Relaxed structures from a DFT study of Pt (Fm-3m); in tension along [111]

They can include metastable forms, forms that only their symmetry keeps from distorting, and reference structures, such as a clean host or a free molecule. Many lattices were held, and may come from another functional.

The crystal (Pt), relaxed in r2SCAN with its tensile strain held at 1% and its other strains free:
{"group": "R-3m", "cell": {"a": 2.775, "c": 6.892}, "sites": [["Pt", "3a", 0, 0, 0]]}

The crystal (Pt), relaxed in r2SCAN with its tensile strain held at 2.5% and its other strains free:
{"group": "R-3m", "cell": {"a": 2.76, "c": 6.994}, "sites": [["Pt", "3a", 0, 0, 0]]}

The crystal (Pt), relaxed in r2SCAN with its tensile strain held at 5% and its other strains free:
{"group": "R-3m", "cell": {"a": 2.738, "c": 7.165}, "sites": [["Pt", "3a", 0, 0, 0]]}

The crystal (Pt), relaxed in r2SCAN with its tensile strain held at 7.5% and its other strains free:
{"group": "R-3m", "cell": {"a": 2.721, "c": 7.336}, "sites": [["Pt", "3a", 0, 0, 0]]}

The crystal (Pt), relaxed in r2SCAN with its tensile strain held at 10% and its other strains free:
{"group": "R-3m", "cell": {"a": 2.707, "c": 7.506}, "sites": [["Pt", "3a", 0, 0, 0]]}

The crystal (Pt), relaxed in r2SCAN with its tensile strain held at 12.5% and its other strains free:
{"group": "R-3m", "cell": {"a": 2.696, "c": 7.677}, "sites": [["Pt", "3a", 0, 0, 0]]}

The crystal (Pt), relaxed in r2SCAN with its tensile strain held at 15% and its other strains free:
{"group": "R-3m", "cell": {"a": 2.686, "c": 7.847}, "sites": [["Pt", "3a", 0, 0, 0]]}

The crystal (Pt), relaxed in r2SCAN with its tensile strain held at 17.5% and its other strains free:
{"group": "R-3m", "cell": {"a": 2.677, "c": 8.018}, "sites": [["Pt", "3a", 0, 0, 0]]}

The crystal (Pt), relaxed in r2SCAN with its tensile strain held at 20% and its other strains free:
{"group": "R-3m", "cell": {"a": 2.67, "c": 8.189}, "sites": [["Pt", "3a", 0, 0, 0]]}

The crystal (Pt), relaxed in r2SCAN with its tensile strain held at 22.5% and its other strains free:
{"group": "R-3m", "cell": {"a": 2.663, "c": 8.359}, "sites": [["Pt", "3a", 0, 0, 0]]}

The crystal (Pt), relaxed in r2SCAN with its tensile strain held at 27.5% and its other strains free:
{"group": "R-3m", "cell": {"a": 2.651, "c": 8.7}, "sites": [["Pt", "3a", 0, 0, 0]]}

The crystal (Pt), relaxed in r2SCAN with its tensile strain held at 30% and its other strains free:
{"group": "R-3m", "cell": {"a": 2.646, "c": 8.871}, "sites": [["Pt", "3a", 0, 0, 0]]}

The crystal (Pt), relaxed in r2SCAN with its tensile strain held at 25% and its other strains free:
{"group": "R-3m", "cell": {"a": 2.657, "c": 8.53}, "sites": [["Pt", "3a", 0, 0, 0]]}

The crystal (Pt), relaxed in PBEsol with its tensile strain held at 1% and its other strains free:
{"group": "R-3m", "cell": {"a": 2.76, "c": 6.854}, "sites": [["Pt", "3a", 0, 0, 0]]}

The crystal (Pt), relaxed in PBEsol with its tensile strain held at 2.5% and its other strains free:
{"group": "R-3m", "cell": {"a": 2.746, "c": 6.956}, "sites": [["Pt", "3a", 0, 0, 0]]}

The crystal (Pt), relaxed in PBEsol with its tensile strain held at 5% and its other strains free:
{"group": "R-3m", "cell": {"a": 2.725, "c": 7.125}, "sites": [["Pt", "3a", 0, 0, 0]]}

The crystal (Pt), relaxed in PBEsol with its tensile strain held at 7.5% and its other strains free:
{"group": "R-3m", "cell": {"a": 2.709, "c": 7.295}, "sites": [["Pt", "3a", 0, 0, 0]]}

The crystal (Pt), relaxed in PBEsol with its tensile strain held at 10% and its other strains free:
{"group": "R-3m", "cell": {"a": 2.695, "c": 7.465}, "sites": [["Pt", "3a", 0, 0, 0]]}

The crystal (Pt), relaxed in PBEsol with its tensile strain held at 12.5% and its other strains free:
{"group": "R-3m", "cell": {"a": 2.684, "c": 7.634}, "sites": [["Pt", "3a", 0, 0, 0]]}

The crystal (Pt), relaxed in PBEsol with its tensile strain held at 15% and its other strains free:
{"group": "R-3m", "cell": {"a": 2.674, "c": 7.804}, "sites": [["Pt", "3a", 0, 0, 0]]}

The crystal (Pt), relaxed in PBEsol with its tensile strain held at 17.5% and its other strains free:
{"group": "R-3m", "cell": {"a": 2.665, "c": 7.974}, "sites": [["Pt", "3a", 0, 0, 0]]}

The crystal (Pt), relaxed in PBEsol with its tensile strain held at 20% and its other strains free:
{"group": "R-3m", "cell": {"a": 2.658, "c": 8.143}, "sites": [["Pt", "3a", 0, 0, 0]]}

The crystal (Pt), relaxed in PBEsol with its tensile strain held at 25% and its other strains free:
{"group": "R-3m", "cell": {"a": 2.645, "c": 8.483}, "sites": [["Pt", "3a", 0, 0, 0]]}

The crystal (Pt), relaxed in PBEsol with its tensile strain held at 27.5% and its other strains free:
{"group": "R-3m", "cell": {"a": 2.639, "c": 8.652}, "sites": [["Pt", "3a", 0, 0, 0]]}

The crystal (Pt), relaxed in PBEsol with its tensile strain held at 22.5% and its other strains free:
{"group": "R-3m", "cell": {"a": 2.651, "c": 8.313}, "sites": [["Pt", "3a", 0, 0, 0]]}

The crystal (Pt), relaxed in PBEsol with its tensile strain held at 30% and its other strains free:
{"group": "R-3m", "cell": {"a": 2.634, "c": 8.822}, "sites": [["Pt", "3a", 0, 0, 0]]}

The crystal (Pt), relaxed in RPBE with its tensile strain held at 1% and its other strains free:
{"group": "R-3m", "cell": {"a": 2.812, "c": 6.985}, "sites": [["Pt", "3a", 0, 0, 0]]}

The crystal (Pt), relaxed in RPBE with its tensile strain held at 2.5% and its other strains free:
{"group": "R-3m", "cell": {"a": 2.798, "c": 7.088}, "sites": [["Pt", "3a", 0, 0, 0]]}

The crystal (Pt), relaxed in RPBE with its tensile strain held at 5% and its other strains free:
{"group": "R-3m", "cell": {"a": 2.776, "c": 7.261}, "sites": [["Pt", "3a", 0, 0, 0]]}

The crystal (Pt), relaxed in RPBE with its tensile strain held at 7.5% and its other strains free:
{"group": "R-3m", "cell": {"a": 2.759, "c": 7.434}, "sites": [["Pt", "3a", 0, 0, 0]]}

The crystal (Pt), relaxed in RPBE with its tensile strain held at 10% and its other strains free:
{"group": "R-3m", "cell": {"a": 2.745, "c": 7.607}, "sites": [["Pt", "3a", 0, 0, 0]]}

The crystal (Pt), relaxed in RPBE with its tensile strain held at 12.5% and its other strains free:
{"group": "R-3m", "cell": {"a": 2.734, "c": 7.78}, "sites": [["Pt", "3a", 0, 0, 0]]}

The crystal (Pt), relaxed in RPBE with its tensile strain held at 15% and its other strains free:
{"group": "R-3m", "cell": {"a": 2.724, "c": 7.953}, "sites": [["Pt", "3a", 0, 0, 0]]}

The crystal (Pt), relaxed in RPBE with its tensile strain held at 17.5% and its other strains free:
{"group": "R-3m", "cell": {"a": 2.716, "c": 8.126}, "sites": [["Pt", "3a", 0, 0, 0]]}

The crystal (Pt), relaxed in RPBE with its tensile strain held at 20% and its other strains free:
{"group": "R-3m", "cell": {"a": 2.708, "c": 8.299}, "sites": [["Pt", "3a", 0, 0, 0]]}

The crystal (Pt), relaxed in RPBE with its tensile strain held at 25% and its other strains free:
{"group": "R-3m", "cell": {"a": 2.695, "c": 8.644}, "sites": [["Pt", "3a", 0, 0, 0]]}

The crystal (Pt), relaxed in RPBE with its tensile strain held at 27.5% and its other strains free:
{"group": "R-3m", "cell": {"a": 2.69, "c": 8.817}, "sites": [["Pt", "3a", 0, 0, 0]]}

The crystal (Pt), relaxed in RPBE with its tensile strain held at 22.5% and its other strains free:
{"group": "R-3m", "cell": {"a": 2.701, "c": 8.471}, "sites": [["Pt", "3a", 0, 0, 0]]}
